Relaxed structures from a DFT study of interstitial N in MgZnSe2 (P-4m2)

They can include metastable forms and reference structures, such as a clean host or a free molecule. Learned potentials proposed many of the starting structures, and made any amorphous part.

A periodic cell (Mg12NSe24Zn12, charge -3), relaxed in HSE06:
49
Lattice="-4.0806 -8.1612 -5.8158 4.0806 -8.1612 5.8158 -8.1612 4.0806 5.8158" pbc="T T T"
Zn -6.598 -6.055 -2.62
Se -1.984 -8.103 -1.611
Se -2.076 -4.121 -1.603
Se -1.807 -12.325 -1.461
Se -6.209 -8.223 -1.392
Se -6.451 -3.956 -1.323
Mg -4.017 -8.144 -0.089
Mg -4.168 -4.058 -0.137
Mg -3.913 -12.339 -0.026
Mg -0.074 -4.037 0
Mg -8.722 -3.537 0.136
Mg -8.176 -8.089 0.192
Se -4.038 -10.234 1.405
Se -4.013 -6.076 1.422
Se -8.207 -5.879 1.42
Se 0.026 -10.347 1.453
Se 0.011 -6.16 1.495
Se -3.854 -2.082 1.511
Se 0.165 -1.918 1.469
Se -0.557 -14.234 1.92
Se -7.643 -2.018 1.867
Zn -10.191 -2.01 2.413
Zn -6.126 -5.983 2.72
Zn -6.124 -10.255 2.816
Zn -2.013 -10.267 2.877
Zn 2.009 -10.156 2.94
Zn -2.025 -6.231 2.932
Zn -1.828 -2.009 2.885
Zn -10.102 -6.18 2.98
Zn 2.041 -6.185 2.958
Zn -5.695 -2.044 3.143
Se -6.141 -8.066 3.939
Se -6.225 -12.402 4.006
Se -2.168 -8.252 4.332
Se -1.919 -4.122 4.279
Se 2.166 -8.162 4.399
Se -5.976 -4.158 4.379
Se -6.072 0.024 4.443
Mg -0.009 -8.229 5.743
Mg -8.135 -4.166 5.78
Mg -4.591 -8.721 5.891
Mg -3.942 -4.258 5.861
Mg -7.715 -11.702 5.992
Mg -7.669 -8.677 5.952
N -6.16 -10.195 6.219
Se -4.256 -6.392 7.194
Se -0.204 -6.218 7.293
Se -4.134 -2.13 7.273
Zn -2.274 -6.323 8.598

A periodic cell (Mg12NSe24Zn12, charge +3), relaxed in HSE06 with forces of up to 0.37 eV/Å left:
49
Lattice="-4.0806 -8.1612 -5.8158 4.0806 -8.1612 5.8158 -8.1612 4.0806 5.8158" pbc="T T T"
Zn -2.044 -10.179 -2.859
Zn -6.02 -6.126 -2.775
Zn -2.057 -6.106 -2.823
Se -6.114 -8.189 -1.466
Se -2.021 -8.163 -1.458
Se -2.003 -12.198 -1.443
Se -6.239 -4.094 -1.419
Se -2.093 -4.085 -1.43
Mg -8.125 -8.155 0.038
Mg -4.057 -8.146 0.009
Mg -11.992 -4.063 -0.017
Mg -8.385 -4.06 -0.034
Mg -0.032 -8.141 0.106
Mg -4.15 -4.093 0.078
Mg -0.107 -4.073 0.131
Mg -0.067 -12.21 0.183
Se -8.201 -6.101 1.514
Se -8.22 -2.033 1.532
Se 0.046 -1.982 1.529
Se 0.017 -14.316 1.56
Se -4.092 -6.158 1.588
Se 0.033 -6.114 1.62
Se -4.1 -2.009 1.555
Se -4.12 -10.282 1.732
Se 0 -10.155 1.662
Zn -6.074 -9.216 2.67
Se -6.109 -12.19 2.881
Zn -2.031 -6.115 2.949
Zn -6.154 -5.944 2.897
Zn -6.159 -2.173 2.886
Zn -2.021 -2.002 2.874
Zn -1.958 -10.181 3.127
Zn 1.976 -10.183 3.109
Zn 1.985 -6.095 3.075
Se -2.035 -4.039 4.287
Se -1.997 -8.1 4.415
Se 2.186 -8.121 4.42
Se -6.161 -4.056 4.396
N -6.114 -12.203 4.529
Se -6.146 -7.84 4.532
Se -6.168 -0.263 4.493
Mg -0.009 -4.054 5.752
Mg -4.058 -4.046 5.75
Mg -4.027 -8.115 5.904
Mg 0.093 -8.145 5.859
Se -0.037 -6.009 7.505
Se -4.004 -5.969 7.552
Se -3.972 -2.114 7.55
Zn -2.002 -7.007 8.476

A periodic cell (Mg12NSe24Zn12, charge -2, net moment 1 μB), relaxed in HSE06 with forces of up to 0.24 eV/Å left:
49
Lattice="-4.0806 -8.1612 -5.8158 4.0806 -8.1612 5.8158 -8.1612 4.0806 5.8158" pbc="T T T"
Se -4.501 -6.104 -3.918
Zn -6.484 -6.047 -2.543
Se -1.982 -8.124 -1.589
Se -2.064 -4.107 -1.581
Se -1.835 -12.329 -1.481
Se -6.175 -8.223 -1.395
Se -6.418 -3.948 -1.301
Mg -4.005 -8.146 -0.051
Mg -4.147 -4.054 -0.1
Mg -3.92 -12.322 -0.02
Mg -0.06 -4.044 0.014
Mg -8.184 -8.1 0.146
Mg -8.772 -3.625 0.162
Se -4.002 -10.232 1.427
Se -4.003 -6.076 1.447
Se -8.212 -5.918 1.43
Se 0.046 -10.366 1.459
Se 0.007 -6.161 1.498
Se -3.898 -2.065 1.522
Se 0.141 -1.918 1.458
Se -7.769 -2.027 1.832
Zn -10.191 -2.015 2.557
Zn -6.116 -5.986 2.721
Zn -6.111 -10.248 2.756
Zn -1.982 -10.25 2.906
Zn 2.04 -10.166 2.926
Zn 2.039 -6.185 2.929
Zn -1.853 -2.019 2.882
Zn -10.127 -6.177 2.969
Zn -2.016 -6.232 2.955
Zn -5.772 -2.051 3.108
Se -6.13 -8.091 3.945
Se -6.198 -12.375 3.987
Se -1.916 -4.117 4.281
Se -2.168 -8.245 4.367
Se 2.164 -8.162 4.38
Se -6.014 -4.149 4.361
Se -6.091 0.016 4.403
Mg 0.004 -8.219 5.747
Mg -8.138 -4.177 5.809
Mg -3.958 -4.23 5.825
Mg -7.835 -11.79 5.882
Mg -7.773 -8.623 5.865
Mg -4.599 -8.62 5.909
N -6.333 -10.208 6.206
Se -4.196 -6.346 7.21
Se -0.054 -6.209 7.317
Se -4.131 -2.12 7.256
Zn -2.166 -6.314 8.571

A periodic cell (Mg12NSe24Zn12, charge +3), relaxed in DD-RSH-CAM:
49
Lattice="-4.0806 -8.1612 -5.8158 4.0806 -8.1612 5.8158 -8.1612 4.0806 5.8158" pbc="T T T"
Zn -2.043 -10.183 -2.861
Zn -6.015 -6.131 -2.773
Zn -2.056 -6.107 -2.818
Se -2.002 -12.199 -1.427
Se -6.113 -8.2 -1.447
Se -2.019 -8.17 -1.443
Se -6.225 -4.1 -1.401
Se -2.096 -4.087 -1.414
Mg -8.392 -4.061 -0.066
Mg -8.128 -8.158 0.037
Mg -4.052 -8.153 0.008
Mg -11.986 -4.056 -0.044
Mg -0.038 -8.142 0.115
Mg -4.149 -4.092 0.086
Mg -0.107 -4.076 0.13
Mg -0.066 -12.208 0.188
Se 0.023 -14.319 1.545
Se -8.206 -6.096 1.493
Se -8.23 -2.039 1.506
Se 0.056 -1.975 1.499
Se -4.105 -6.168 1.578
Se 0.03 -6.113 1.613
Se -4.106 -2.004 1.551
Se -4.121 -10.289 1.733
Se -0.009 -10.155 1.654
Zn -6.062 -9.179 2.673
Se -6.113 -12.185 2.856
Zn -2.04 -6.115 2.948
Zn -6.167 -5.925 2.903
Zn -6.171 -2.184 2.886
Zn -2.012 -1.997 2.863
Zn -1.956 -10.18 3.144
Zn 1.969 -10.181 3.112
Zn 1.985 -6.098 3.074
Se -2.033 -4.034 4.294
Se -1.998 -8.089 4.437
Se 2.175 -8.119 4.434
Se -6.161 -4.051 4.425
N -6.118 -12.198 4.481
Se -6.168 -0.275 4.511
Se -6.147 -7.823 4.553
Mg -4.052 -4.05 5.752
Mg -0.01 -4.056 5.752
Mg -4.032 -8.112 5.905
Mg 0.094 -8.142 5.864
Se -0.035 -6.007 7.496
Se -3.991 -5.965 7.562
Se -3.951 -2.123 7.556
Zn -1.989 -7.036 8.477

A periodic cell (Mg12NSe24Zn12, charge +1, net moment 2 μB), relaxed in DD-RSH-CAM with forces of up to 0.15 eV/Å left:
49
Lattice="-4.0806 -8.1612 -5.8158 4.0806 -8.1612 5.8158 -8.1612 4.0806 5.8158" pbc="T T T"
Mg -3.996 -8.13 -5.573
Zn -2.035 -10.201 -2.82
Zn -6.16 -6.075 -2.819
Zn -2.045 -6.048 -2.812
Se -6.131 -8.141 -1.481
Se -2 -8.126 -1.48
Se -2.006 -12.239 -1.439
Se -6.324 -4.045 -1.409
Se -2.106 -4.035 -1.399
N -10.229 -4.066 -0.495
Mg -8.174 -8.102 -0.01
Mg -4.053 -8.082 -0.035
Mg -4.204 -4.057 0.04
Mg 0 -12.211 0.086
Mg -0.004 -8.151 0.075
Mg -0.057 -4.065 0.078
Mg -8.282 -4.053 0.267
Se -4.02 -10.146 1.447
Se -4.088 -6.099 1.542
Se -4.103 -2.009 1.528
Se -0.019 -14.203 1.633
Se 0.016 -10.18 1.594
Se -8.156 -6.161 1.601
Se 0.035 -6.112 1.565
Se 0.001 -2.061 1.613
Se -8.168 -1.946 1.605
Zn -6.11 -9.736 2.602
Zn -2.03 -6.106 2.917
Zn -2.074 -2.03 2.943
Zn -2.04 -10.193 2.97
Zn 2.057 -10.201 2.987
Zn -6.099 -6.069 2.966
Zn 2.057 -6.101 2.983
Zn -6.109 -2.044 2.964
Se -5.964 -12.224 3.62
Se -1.978 -8.143 4.331
Se -2.051 -4.074 4.327
Se 2.248 -8.152 4.359
Se -6.122 -8.12 4.372
Se -6.138 -4.058 4.367
Se -6.171 0.002 4.374
Mg -4.033 -8.185 5.788
Mg 0.126 -8.195 5.758
Mg -4.076 -4.066 5.809
Mg -0.005 -4.063 5.791
Se -4.13 -6.135 7.279
Se 0.054 -6.142 7.258
Se -4.122 -2.001 7.287
Zn -2.037 -6.546 8.415

A periodic cell (Mg12NSe24Zn12, net moment 1 μB), relaxed in DD-RSH-CAM with forces of up to 0.17 eV/Å left:
49
Lattice="-4.0806 -8.1612 -5.8158 4.0806 -8.1612 5.8158 -8.1612 4.0806 5.8158" pbc="T T T"
Zn -6.144 -6.142 -2.865
Zn -2.041 -10.183 -2.848
Se -1.586 -4.102 -2.084
Se -2.07 -12.245 -1.481
Se -2.093 -8.113 -1.484
Se -5.981 -4.096 -1.479
Se -6.152 -8.141 -1.423
N -2.119 -4.046 -0.35
Mg -4.096 -12.256 0.047
Mg -0.028 -12.25 -0.001
Mg -0.035 -8.094 -0.019
Mg -8.073 -4.126 -0.032
Mg -8.202 -8.155 0.071
Mg -4.108 -8.152 0.062
Mg -4.036 -4.063 0.19
Mg -0.152 -4.055 0.2
Se -0.113 -14.339 1.421
Se -0.089 -10.166 1.43
Se -4.08 -10.213 1.545
Se -8.136 -2.084 1.455
Se -4.112 -6.156 1.608
Se 0.004 -6.157 1.587
Se -8.17 -6.105 1.557
Se -4.145 -1.982 1.626
Se -0.002 -1.966 1.602
Zn -10.286 -2.219 2.686
Zn -6.119 -10.217 2.942
Zn -2.046 -10.208 2.951
Zn -6.152 -6.123 2.979
Zn -2.047 -6.132 2.959
Zn 2.043 -6.14 2.962
Zn -6.193 -1.966 3.009
Zn -2.064 -1.996 2.957
Se -6.077 -12.265 4.327
Se -2.024 -8.179 4.348
Se 2.015 -8.22 4.318
Se -6.141 -4.056 4.341
Se -2.026 -4.061 4.322
Se -6.138 -8.179 4.351
Se -6.207 0.025 4.465
Mg -4.077 -8.172 5.814
Mg -4.069 -4.028 5.795
Mg -8.153 4.014 5.766
Mg -0.002 -8.174 5.869
Se -4.039 -6.087 7.255
Se -0.025 -6.131 7.374
Se -4.083 -2.045 7.374
Zn -6.17 -5.966 8.497
Zn -2.073 -6.173 8.784

A periodic cell (Mg12NSe24Zn12, charge -1), relaxed in DD-RSH-CAM with forces of up to 0.35 eV/Å left:
49
Lattice="-4.0806 -8.1612 -5.8158 4.0806 -8.1612 5.8158 -8.1612 4.0806 5.8158" pbc="T T T"
Zn -6.209 -6.108 -2.883
Se -2.023 -8.059 -1.564
Se -2.107 -12.233 -1.507
Se -2.126 -4.166 -1.539
Se -6.309 -4.091 -1.495
Se -6.128 -8.141 -1.439
Mg -0.07 -12.255 0.002
Mg -0.061 -8.165 0.036
Mg -4.039 -8.111 -0.009
Mg -0.119 -4.073 0.022
Mg -4.222 -4.04 -0.022
Mg -8.42 -3.774 0.119
Mg -8.107 -8.06 0.162
N -8.91 -2.024 1.062
Se -6.98 -2.029 1.351
Se -0.129 -14.291 1.496
Se -4.156 -10.181 1.485
Se -0.088 -10.216 1.526
Se -4.121 -6.073 1.501
Se -0.074 -6.114 1.525
Se -8.166 -5.94 1.526
Se 0.045 -2.021 1.523
Se -3.906 -2.08 1.602
Zn -10.093 -2.014 2.589
Zn -6.193 -10.198 2.929
Zn -2.136 -10.211 2.943
Zn -10.167 -6.075 2.945
Zn -6.138 -6.054 2.916
Zn -2.109 -6.133 2.94
Zn 1.96 -6.145 2.939
Zn 1.954 -10.236 2.958
Zn -1.909 -2.034 3.007
Zn -5.764 -2.052 3.38
Se -6.261 -12.271 4.273
Se -2.242 -8.153 4.308
Se 1.856 -8.182 4.348
Se -6.234 -8.12 4.263
Se -2.055 -4.101 4.378
Se -6.064 -4.173 4.529
Se -6.091 0.067 4.544
Mg 3.946 -8.152 5.8
Mg -4.335 -8.439 5.938
Mg -0.241 -8.254 5.876
Mg -0.022 -4.119 5.877
Mg -4.022 -4.2 5.987
Se -0.099 -6.183 7.349
Se -4.152 -2.048 7.345
Se -4.162 -6.294 7.385
Zn -2.119 -6.196 8.769

A periodic cell (Mg12NSe24Zn12, charge -2, net moment 1 μB), relaxed in DD-RSH-CAM with forces of up to 0.21 eV/Å left:
49
Lattice="-4.0806 -8.1612 -5.8158 4.0806 -8.1612 5.8158 -8.1612 4.0806 5.8158" pbc="T T T"
Se -4.487 -6.103 -3.915
Zn -6.484 -6.047 -2.559
Se -1.985 -8.128 -1.574
Se -2.066 -4.107 -1.558
Se -1.838 -12.33 -1.46
Se -6.179 -8.22 -1.381
Se -6.419 -3.954 -1.285
Mg -4.011 -8.143 -0.058
Mg -4.153 -4.057 -0.102
Mg -3.927 -12.323 -0.02
Mg -0.057 -4.047 0.016
Mg -8.185 -8.103 0.144
Mg -8.764 -3.634 0.167
Se 0.046 -10.358 1.448
Se -4 -10.228 1.404
Se -4.011 -6.079 1.427
Se -8.21 -5.923 1.415
Se 0.144 -1.92 1.448
Se 0.002 -6.165 1.493
Se -3.896 -2.07 1.503
Se -7.768 -2.024 1.818
Zn -10.184 -2.015 2.572
Zn -6.103 -10.251 2.749
Zn -6.116 -5.986 2.724
Zn -1.988 -10.259 2.906
Zn 2.041 -10.164 2.932
Zn 2.044 -6.181 2.924
Zn -1.855 -2.009 2.881
Zn -10.123 -6.183 2.97
Zn -2.029 -6.229 2.953
Zn -5.766 -2.051 3.104
Se -6.192 -12.374 4.002
Se -6.125 -8.097 3.959
Se -1.915 -4.111 4.287
Se -2.159 -8.246 4.374
Se 2.156 -8.156 4.393
Se -6.015 -4.148 4.372
Se -6.09 0.013 4.416
Mg 0 -8.217 5.755
Mg -8.138 -4.173 5.805
Mg -3.959 -4.231 5.816
Mg -7.835 -11.791 5.886
Mg -7.773 -8.624 5.87
Mg -4.588 -8.608 5.913
N -6.342 -10.212 6.205
Se -4.197 -6.34 7.195
Se -4.123 -2.124 7.238
Se -0.067 -6.204 7.301
Zn -2.169 -6.316 8.575

A periodic cell (Mg12NSe24Zn12, charge -3), relaxed in DD-RSH-CAM with forces of up to 0.13 eV/Å left:
49
Lattice="-4.0806 -8.1612 -5.8158 4.0806 -8.1612 5.8158 -8.1612 4.0806 5.8158" pbc="T T T"
Zn -6.606 -6.053 -2.613
Se -1.984 -8.102 -1.6
Se -2.075 -4.122 -1.591
Se -1.806 -12.327 -1.445
Se -6.208 -8.222 -1.377
Se -6.448 -3.95 -1.309
Mg -4.016 -8.144 -0.089
Mg -4.167 -4.06 -0.138
Mg -3.913 -12.338 -0.026
Mg -0.075 -4.037 0.001
Mg -8.725 -3.531 0.134
Mg -8.176 -8.089 0.195
Se 0.031 -10.351 1.434
Se -4.038 -10.233 1.393
Se -4.014 -6.076 1.408
Se -8.213 -5.875 1.404
Se 0.008 -6.159 1.483
Se -3.851 -2.084 1.494
Se 0.167 -1.914 1.451
Se -0.559 -14.235 1.916
Se -7.643 -2.017 1.862
Zn -10.192 -2.01 2.413
Zn -6.129 -5.973 2.716
Zn -6.121 -10.255 2.823
Zn -2.01 -10.267 2.873
Zn 2.011 -10.155 2.94
Zn -2.028 -6.233 2.934
Zn -1.826 -2.006 2.884
Zn -10.103 -6.181 2.981
Zn 2.043 -6.185 2.956
Zn -5.69 -2.044 3.147
Se -6.142 -8.058 3.947
Se -6.225 -12.41 4.014
Se -2.168 -8.256 4.347
Se -1.919 -4.121 4.291
Se 2.168 -8.16 4.415
Se -5.98 -4.156 4.395
Se -6.073 0.021 4.461
Mg -0.009 -8.23 5.742
Mg -8.137 -4.166 5.782
Mg -4.596 -8.727 5.89
Mg -3.943 -4.26 5.861
Mg -7.71 -11.697 5.99
Mg -7.665 -8.685 5.951
N -6.159 -10.196 6.217
Se -4.258 -6.396 7.175
Se -0.205 -6.217 7.275
Se -4.129 -2.132 7.261
Zn -2.276 -6.333 8.595

A periodic cell (Mg12NSe24Zn12, charge +2, net moment 1 μB), relaxed in HSE06 with forces of up to 0.22 eV/Å left:
49
Lattice="-4.0806 -8.1612 -5.8158 4.0806 -8.1612 5.8158 -8.1612 4.0806 5.8158" pbc="T T T"
Zn -2.051 -10.201 -2.825
Zn -6.026 -6.211 -2.842
Zn -2.024 -6.115 -2.781
Se -6.126 -8.24 -1.47
Se -2.034 -12.212 -1.415
Se -2.053 -8.188 -1.402
Se -6.179 -4.214 -1.386
Se -2.079 -4.077 -1.425
Mg -8.226 -7.953 -0.098
Mg -4.117 -8.102 0.018
Mg -11.925 -4.078 0.039
Mg -0.03 -8.15 0.129
Mg -4.103 -4.174 0.112
Mg -0.044 -4.07 0.076
Mg -8.235 -4.005 0.136
Mg -0.062 -12.232 0.172
Se 0.069 -14.318 1.589
Se -8.187 -6.074 1.598
Se -0.021 -6.101 1.61
Se -4.065 -2.082 1.555
Se -8.172 -1.97 1.617
Se 0.051 -2.018 1.554
Se -0.027 -10.188 1.664
Se -4.107 -6.207 1.669
Se -4.279 -10.465 1.969
Zn -6.501 -9.318 2.607
Zn -2.01 -2.079 2.892
Zn -6.1 -2.001 2.93
Zn 2.062 -10.222 3.004
Zn -2.029 -6.162 2.998
Zn 1.977 -6.079 3.014
Zn -6.17 -5.93 2.987
Se -6.029 -11.945 3.194
Zn -1.908 -10.293 3.212
Se 2.318 -8.147 4.308
Se -2.035 -4.085 4.33
Se -6.199 0.062 4.292
Se -1.959 -8.186 4.412
Se -6.184 -3.961 4.379
Se -6.187 -7.935 4.453
N -5.921 -12.093 4.879
Mg 0.227 -8.283 5.767
Mg -4.056 -8.177 5.833
Mg -0.019 -4.154 5.828
Mg -4.091 -4.001 5.775
Se -4.297 -1.859 7.197
Se 0.143 -6.229 7.287
Se -4.124 -6.066 7.292
Zn -1.998 -6.616 8.268

A periodic cell (Mg12NSe24Zn12, net moment 1 μB), relaxed in HSE06:
49
Lattice="-4.0806 -8.1612 -5.8158 4.0806 -8.1612 5.8158 -8.1612 4.0806 5.8158" pbc="T T T"
Zn -6.111 -6.16 -2.979
Zn -2.211 -6.156 -2.711
Se -6.082 -4.13 -1.607
Se -2.031 -12.251 -1.548
Se -6.126 -8.16 -1.537
Se -2.061 -8.23 -1.464
Se -2.07 -4.042 -1.453
Mg -8.189 -4.039 -0.201
Mg -4.121 -8.2 0.019
Mg -8.125 -8.082 0.04
Mg -4.136 -4.077 0.014
Se 0.042 -14.312 1.483
Se -4.094 -10.241 1.511
Se 0.019 -10.221 1.5
Se -4.08 -6.129 1.493
Se 0.012 -6.121 1.493
Se -8.168 -5.986 1.478
Se -4.1 -2.034 1.525
Se -0.001 -2.035 1.522
Se -8.15 -1.583 2.081
Zn -6.128 -6.128 2.846
Zn -6.163 -10.239 2.862
Zn -2.031 -10.222 2.87
Zn -10.193 -6.139 2.877
Zn -2.025 -6.112 2.862
Zn -2.04 -2.039 2.899
Zn -5.94 -2.09 3.115
Se -6.192 -12.317 4.172
Se -6.2 -8.166 4.189
Se -2.004 -8.158 4.208
Se 2.056 -8.193 4.252
Se -6.091 -4.165 4.338
Se -2.03 -4.083 4.26
Se -6.077 0.036 4.349
Mg -4.11 -8.3 5.617
Mg -8.155 -8.164 5.796
Mg -0.004 -8.184 5.765
Mg -8.15 -4.092 5.822
Mg -4.032 -4.105 5.828
Mg 0.004 -4.098 5.785
Mg -8.149 0.011 5.825
N -4.113 -10.277 6.154
Se -4.092 -6.202 7.213
Se 0.002 -6.154 7.286
Se -4.106 -2.028 7.284
Zn -2.086 -6.195 8.62
Zn -6.074 -6.147 8.665
Zn -6.115 -2.055 8.713
Mg -4.065 -4.111 11.588

A periodic cell (Mg12NSe24Zn12, charge +2, net moment 1 μB), relaxed in DD-RSH-CAM with forces of up to 0.11 eV/Å left:
49
Lattice="-4.0806 -8.1612 -5.8158 4.0806 -8.1612 5.8158 -8.1612 4.0806 5.8158" pbc="T T T"
Zn -2.052 -10.189 -2.825
Zn -6.006 -6.221 -2.844
Zn -2.023 -6.121 -2.766
Se -2.033 -12.204 -1.404
Se -6.122 -8.244 -1.447
Se -2.062 -8.192 -1.368
Se -6.181 -4.223 -1.376
Se -2.083 -4.076 -1.409
Mg -8.227 -7.942 -0.101
Mg -11.918 -4.074 0.023
Mg -4.123 -8.155 0.053
Mg -0.032 -8.149 0.142
Mg -4.107 -4.192 0.116
Mg -0.045 -4.061 0.075
Mg -8.227 -3.976 0.13
Mg -0.064 -12.226 0.179
Se -4.067 -2.095 1.541
Se 0.052 -2.007 1.534
Se 0.086 -14.319 1.569
Se -8.194 -6.053 1.573
Se -0.029 -6.092 1.599
Se -8.174 -1.957 1.609
Se -0.036 -10.186 1.66
Se -4.121 -6.226 1.661
Se -4.3 -10.501 1.964
Zn -6.496 -9.306 2.604
Zn -2.011 -2.075 2.89
Zn -6.103 -2.006 2.936
Zn 2.069 -10.228 2.996
Zn -2.04 -6.162 3.002
Zn 1.978 -6.069 3.005
Zn -6.183 -5.927 2.992
Se -6.032 -11.95 3.184
Zn -1.933 -10.298 3.208
Se 2.327 -8.146 4.308
Se -2.038 -4.083 4.345
Se -6.198 0.068 4.302
Se -1.963 -8.191 4.429
Se -6.187 -3.96 4.402
Se -6.19 -7.935 4.472
N -5.91 -12.055 4.862
Mg 0.236 -8.306 5.751
Mg -4.061 -8.159 5.839
Mg -0.017 -4.175 5.819
Mg -4.093 -3.993 5.781
Se -4.296 -1.846 7.179
Se 0.171 -6.248 7.26
Se -4.112 -6.056 7.283
Zn -1.967 -6.622 8.261

A periodic cell (Mg12NSe24Zn12, net moment 1 μB), relaxed in DD-RSH-CAM with forces of up to 0.12 eV/Å left:
49
Lattice="-4.0806 -8.1612 -5.8158 4.0806 -8.1612 5.8158 -8.1612 4.0806 5.8158" pbc="T T T"
Zn -6.111 -6.16 -2.978
Zn -2.207 -6.155 -2.721
Se -6.079 -4.13 -1.59
Se -2.032 -12.25 -1.535
Se -6.126 -8.159 -1.521
Se -2.062 -8.227 -1.45
Se -2.066 -4.045 -1.44
Mg -8.19 -4.043 -0.205
Mg -4.121 -8.201 0.021
Mg -8.126 -8.079 0.041
Mg -4.13 -4.078 0.015
Se 0.04 -14.312 1.467
Se -4.094 -10.242 1.499
Se 0.018 -10.221 1.488
Se -4.081 -6.13 1.482
Se 0.01 -6.123 1.482
Se -8.166 -5.982 1.467
Se -4.099 -2.033 1.508
Se 0 -2.036 1.51
Se -8.151 -1.597 2.055
Zn -6.163 -10.238 2.865
Zn -2.031 -10.223 2.872
Zn -10.192 -6.134 2.881
Zn -6.126 -6.123 2.852
Zn -2.027 -6.113 2.865
Zn -2.04 -2.038 2.898
Zn -5.942 -2.084 3.106
Se -6.196 -12.318 4.186
Se -6.198 -8.165 4.208
Se -2.006 -8.16 4.226
Se 2.056 -8.193 4.264
Se -2.031 -4.082 4.275
Se -6.092 -4.159 4.351
Se -6.078 0.036 4.365
Mg -4.109 -8.302 5.626
Mg -8.157 -8.163 5.797
Mg -0.001 -8.182 5.764
Mg -8.151 -4.092 5.821
Mg -4.032 -4.102 5.829
Mg 0.004 -4.098 5.785
Mg -8.15 0.009 5.827
N -4.111 -10.282 6.129
Se -4.092 -6.198 7.199
Se 0.002 -6.153 7.274
Se -4.105 -2.025 7.271
Zn -2.087 -6.199 8.621
Zn -6.074 -6.152 8.666
Zn -6.116 -2.055 8.711
Mg -4.069 -4.113 11.59
